Cu$_2$O(100) model of the Cu native oxide, with 5.6 bridging OH sites per nm², reaction C5H7O2* + H* → Hacac at a full inhibitor layer of acetylacetone (enol) (bound by Hacac + OH* → C5H7O2* + H2O; 2.8 per nm²), supercell area of 1.43 nm² | transition-state theory on rev-vdW-DF2//r2SCAN+rVV10 (remark: r2SCAN+rVV10 missed its lab check on layers' densities and losses) | Arrhenius activation energy of desorption of the gaseous product (250 °C) 0.90 eV | log10 of the rate constant of desorption of the gaseous product in s⁻¹ (250 °C) 9.8
amorphous Si$_3$N$_4$ film surface with NH$_2$ and NH site densities of 4.3 and 4.3 nm⁻², respectively, reaction N-H* + MoCl5 → N-MoCl4* + HCl at a full inhibitor layer of acetic acid (bound by AcOH + NH2* → C2H3O2* + NH3; 4.3 per nm²), lateral cell area 1.16 nm², under 10 Pa of gas | transition-state theory on optB88-vdW//r2SCAN+rVV10 (remark: not checked against measurements; its edge-sharing tetrahedra may be unusually reactive; one patch of a glass that a learned potential made; the by-product is still bonded; the slab has a lower form; with estimated vibrations) | Arrhenius activation energy of desorption of the gaseous product (400 °C) 0.40 eV | log10 of the rate constant of desorption of the gaseous product in s⁻¹ (400 °C) 13.0
methylated amorphous SiO$_2$ with 2.8 × 10¹⁴ Si-CH$_3$/cm² and 1.4 × 10¹⁴ OH/cm² (SiOCH model), reaction O-H* + RuCp2 → O-Ru(C5H5)* + CpH (RuCp2 = bis(cyclopentadienyl)ruthenium), lateral cell area 1.45 nm², under 10 Pa of gas | transition-state theory on rev-vdW-DF2//r2SCAN+rVV10 (remark: not checked against measurements; one patch of a glass that a learned potential made; the slab may have a lower form) | Arrhenius activation energy of desorption of the gaseous product (250 °C) 1.37 eV | log10 of the rate constant of desorption of the gaseous product in s⁻¹ (250 °C) 5.4
amorphous HfO2 with 6.7 OH per nm², reaction O-H* + GeH4 → O-GeH3* + H2, 1.19 nm² cell, gas at 10 Pa | transition-state theory on HSE06-D3(BJ)//r2SCAN+rVV10 (remark: not checked against measurements; one patch of a glass that a learned potential made) | Arrhenius activation energy of desorption of the gaseous product (250 °C) 0.02 eV | log10 of the rate constant of desorption of the gaseous product in s⁻¹ (250 °C) 12.6